First-principles data

| crystal | space group | method | remark | result |
|---|---|---|---|---|
| K<sub>8</sub>Ni<sub>2</sub>W<sub>3</sub>O<sub>16</sub> | C2 | r2SCAN+U | the magnetic order is undecided | largest atomic moment 0.80 μB; magnetisation 0.04 T; lead of parallel spins over the best other order 0.0 meV per magnetic atom |
| CrTiO<sub>3</sub> | C2 | r2SCAN+U | - | largest atomic moment 2.42 μB; magnetisation 0.00 T; lead of parallel spins over the best other order -33 meV per magnetic atom |
| Mn3Ir4 | Immm | r²SCAN | - | largest atomic moment 3.47 μB; magnetisation 0.00 T; size of the spin polarisation at Fermi level 0.0 %; lead of parallel spins over the best other order -284 meV per magnetic atom |
| MnMoCl<sub>6</sub> | R-3 | r2SCAN+rVV10 | - | largest atomic moment 4.36 μB; magnetisation 0.20 T; size of the spin polarisation at Fermi level 100 % |
| Mn<sub>4</sub>FeIr | P4/nmm | r²SCAN | - | largest atomic moment 3.86 μB; magnetisation 0.85 T; size of the spin polarisation at Fermi level 49 %; lead of parallel spins over the best other order -215 meV per magnetic atom |
| CrMn<sub>2</sub>FeP<sub>4</sub> | Cc | r²SCAN | - | largest atomic moment 2.19 μB; magnetisation 0.76 T; size of the spin polarisation at Fermi level 30 %; lead of parallel spins over the best other order 38 meV per magnetic atom |
| TlMn<sub>3</sub>O<sub>6</sub> | Cm | r2SCAN+U | - | largest atomic moment 3.36 μB; magnetisation 0.00 T; lead of parallel spins over the best other order -7 meV per magnetic atom |
| Lu2MnS4 | Fd-3m | r²SCAN | - | largest atomic moment 4.28 μB; magnetisation 0.00 T; lead of parallel spins over the best other order -5 meV per magnetic atom |
| CsV<sub>2</sub>F<sub>6</sub> | Imma | PBE+U | - | largest atomic moment 2.13 μB; magnetisation 0.38 T; size of the spin polarisation at Fermi level 100 %; lead of parallel spins over the best other order 9 meV per magnetic atom |
| CaRhO3 | Cmcm | r2SCANh | - | largest atomic moment 0.51 μB; magnetisation 0.00 T |
| MnCoCuF6 | P1 | r2SCAN+U | - | largest atomic moment 4.20 μB; magnetisation 0.43 T; lead of parallel spins over the best other order -44 meV per magnetic atom |
| VPO4·H2O | C2/c | r2SCAN+U | - | largest atomic moment 1.53 μB; magnetisation 0.27 T; lead of parallel spins over the best other order 1 meV per magnetic atom |